Computed values

the gas-phase reaction Al(CH3CH(CH2)CH3)Br2 → AlHBr2 + CH3C(CH2)CH3 was studied in PBE0-D3(BJ) (remark: the same calculation in ωB97M-V missed its lab check on main-group barriers; the saddle lies below the separated products), where its activation enthalpy at 298 K (one step) equals 108.4 kJ/mol and its activation entropy at 298 K and 1 bar (one step) equals -23 J/(mol K).
Within ωB97M(2)//ωB97M-V, the gas-phase reaction GaH2(tBu) → GaH + isobutane (remark: not checked against measurements) is found to have an activation enthalpy at 298 K (one step) of 232.4 kJ/mol.
Within r2SCAN-D4//ωB97X-D3(BJ), Pt(CH2CHCH2)2 + N2H4 → Pt(CH2CHCH2)(NH2NH) + CH3CHCH2 (gas-phase protonolysis) (remark: the same calculation in ωB97M-V missed its lab check on activation energies) is found to have an activation enthalpy at 298 K (from separated reactants, singlet path) of 31.5 kJ/mol.
Within ωB97M-V//ωB97X-D3(BJ), the gas-phase abstraction Cu(iPr-amd) + H → Cu(CH3CH(CH3)NC(CH3)NC(CH3)CH3) + H2 (iPr-amd: N,N'-diisopropylacetamidinate) (remark: this method missed its lab check on activation energies) is found to have an activation enthalpy at 298 K (from separated reactants, doublet path) of -73.1 kJ/mol.
Within CCSD(T)//PBE0-D3(BJ), the gas-phase reaction AlMe3 + NH3 → AlMe2(NH2) + CH4 (remark: not checked against measurements; the barrier from the reactants' complex may be much higher) is found to have an activation enthalpy at 298 K (one step, from separated reactants) of 19.3 kJ/mol.
Within ωB97M(2)//PBE0-D3(BJ), the gas-phase reaction PH2(NHtBu) → PH + tBuNH2 (remark: not checked against measurements; the products need a change of spin) is found to have an activation enthalpy at 298 K (one step) of 228.6 kJ/mol.
Within CCSD(T)//PBE0-D3(BJ), the gas-phase reaction SeH(vinyl) → Se + C2H4 (remark: not checked against measurements; the products need a change of spin) is found to have an activation enthalpy at 298 K (one step) of 175.9 kJ/mol.
the gas-phase reaction Ag(Me-amd) + H2O → Ag(OH) + HMe-amd (Me-amd: N,N'-dimethylacetamidinato) was studied in r2SCAN-D4//PBE0-D3(BJ) (remark: not checked against measurements; the saddle lies below the separated products; the reactants first form a complex; the barrier from the reactants' complex may be much higher), where its activation enthalpy at 298 K (one step, from separated reactants) equals -75.5 kJ/mol.